compound	symmetry	method	density [g/cm3]	decomposition energy (negative if stable) [meV atom⁻¹]	cohesive energy (E_coh) [eV per atom]
orthorhombic KBCl₄ (potassium tetrachloroborate)	#31	DFT-PBE	1.77	-27	3.51